| Formula | Symmetry | Theory | Density [g/cm³] | Energy above competing phases [meV/atom] | Cohesive energy [eV/atom] | States at Fermi level [per eV per atom] |
|---|---|---|---|---|---|---|
| NaTe | #194 | r2SCAN meta-GGA | 3.87 | 32 | 2.51 | 0.46 |
| ThPdGe | P63mc | r2SCAN meta-GGA | 10.47 | -76 | 5.64 | 0.14 |